With r2SCAN+U, we obtain for Cr3MgO9 in Cc, monoclinic an effective mass of electrons along the crystallographic a axis of 4.6 m_0 and an electron m* (∥ b) of 8.3 m_0.
With r2SCAN+rVV10, we obtain for Bi2LuLiCs2 in Ibam, orthorhombic an electron effective mass along c of 0.38 m_0, an effective mass of electrons along the crystallographic a axis of 0.63 m_0 and an electron m* (∥ b) of 1.1 m_0.
With DFT (r2SCAN), we obtain for Hf15BaO31 in P1, triclinic a me* (18° from [100]) of 20 m_0, a me* at 5° from the (010) plane normal of 22 m_0 and an effective electron mass at 19° to the c direction of 33 m_0.
Calculations on Al2CuAgS4 in I-42m, tetragonal with DFT (r2SCAN) yield a me* (∥ ab) of 0.24 m_0 and an electron effective mass along c of 0.33 m_0.
Calculations on C6H12N2O6P2Zn2 in P21/c with r2SCAN+rVV10 yield an effective mass of electrons in the [10−1] direction of 1.1 m_0, an electron m* (∥ b) of 3.0 m_0 and an electron effective mass m* along a direction tilted 24° from the reciprocal axis a* of 5.0 m_0.
Calculations on Ba5OS4 in I4, tetragonal with r2SCAN+rVV10 yield a me* (∥ ab) of 0.49 m_0 and an electron effective mass along c of 0.68 m_0.
Calculations on V2La2N5 in P1, triclinic with DFT (r2SCAN) yield a me* (2° from [100]) of 1.1 m_0, a me* at 2° from the (010) plane normal of 5.0 m_0 and an effective electron mass at 19° to the c direction of 10 m_0.
Calculations on CaSiN2 in P2_1/c, monoclinic with DFT (r2SCAN) yield an electron effective mass m* along a direction tilted 3° from the reciprocal axis a* of 0.91 m_0, an effective electron mass at 3° to the c direction of 1.1 m_0 and an electron m* (∥ b) of 1.3 m_0.
Calculations on Co4LuBaO7 in Cc, monoclinic with r2SCAN+U yield an electron effective mass m* along a direction tilted 3° from the reciprocal axis a* of 13 m_0.
With r2SCAN+rVV10, we obtain for Rb2Tl3Br5 in C2/m an electron m* (∥ b) of 0.58 m_0, an effective electron mass at 2° to the c direction of 1.0 m_0 and an electron effective mass m* along a direction tilted 2° from the reciprocal axis a* of 7.5 m_0.
With r2SCAN+U+rVV10, we obtain for (NH4)2Mn(SO4)F3 in P21/c an electron effective mass m* along a direction tilted 3° from the reciprocal axis a* of 27 m_0.
With r2SCAN+rVV10, we obtain for C4H5AgN4O3 in P2_1, monoclinic an effective electron mass at 4° to the c direction of 1.7 m_0, an electron effective mass m* along a direction tilted 4° from the reciprocal axis a* of 2.5 m_0 and an electron m* (∥ b) of 13 m_0.
With DFT (r2SCAN), we obtain for GaSbO3 in Pcca, orthorhombic an effective mass of electrons along the crystallographic a axis of 0.36 m_0, an electron m* (∥ b) of 0.38 m_0 and an electron effective mass along c of 0.43 m_0.
With DFT (r2SCAN), we obtain for LuAsP4 in P2_1/m, monoclinic an electron effective mass perpendicular to the bc plane of 0.33 m_0, an electron effective mass along c of 0.40 m_0 and an electron m* (∥ b) of 0.68 m_0.
With DFT (r2SCAN), we obtain for Pu2O5 in C2/c, monoclinic an electron effective mass along c of 2.2 m_0, an electron effective mass perpendicular to the bc plane of 14 m_0 and an electron m* (∥ b) of 25 m_0.
With r2SCAN+rVV10, we obtain for ZnGe2F6 in C2/c, monoclinic a me* (14° from [100]) of 1.2 m_0, an electron m* (∥ b) of 3.3 m_0 and an effective mass of electrons at an angle of 14° to the normal of the ab plane of 3.6 m_0.
With r2SCAN+rVV10, we obtain for C4H6N2O6 in P-1, triclinic an electron m* at 8° relative to [011] of 2.6 m_0 and an electron m* at 20° relative to [11−1] of 14 m_0.
Calculations on TlCuIF2 in P21/m with DFT (r2SCAN) yield an electron m* (∥ b) of 0.57 m_0, a me* (2° from [100]) of 1.7 m_0 and an effective mass of electrons at an angle of 2° to the normal of the ab plane of 9.0 m_0.
With r2SCAN+rVV10, we obtain for C6H6ClN3O2 in Pc, monoclinic an effective mass of electrons at an angle of 12° to the normal of the ab plane of 2.4 m_0 and a me* (12° from [100]) of 17 m_0.
With DFT (r2SCAN), we obtain for TiLa2SrN4 in Cmcm, orthorhombic an effective mass of electrons along the crystallographic a axis of 0.46 m_0, an electron m* (∥ b) of 0.56 m_0 and an electron effective mass along c of 0.90 m_0.
With DFT (r2SCAN), we obtain for delta-Er2S3 in P2_1/m, monoclinic an electron m* (∥ b) of 0.33 m_0, an electron effective mass m* along a direction tilted 4° from the reciprocal axis a* of 0.80 m_0 and an effective electron mass at 4° to the c direction of 2.4 m_0.
With r2SCAN+rVV10, we obtain for UY2Cs3Se6 in C2/m, monoclinic an electron m* (∥ b) of 0.46 m_0, an electron effective mass m* along a direction tilted 8° from the reciprocal axis a* of 0.47 m_0 and an effective electron mass at 8° to the c direction of 0.59 m_0.
Calculations on NH4Ni(HCO2)Cl2 in C2/c, monoclinic with r2SCAN+U+rVV10 yield an effective electron mass at 3° to the c direction of 2.6 m_0 and an electron effective mass m* along a direction tilted 3° from the reciprocal axis a* of 6.7 m_0.
With r2SCAN+rVV10, we obtain for Al4P6S18 in C2, monoclinic a me* (4° from [100]) of 0.46 m_0, an electron m* (∥ b) of 0.58 m_0 and an effective mass of electrons at an angle of 4° to the normal of the ab plane of 6.9 m_0.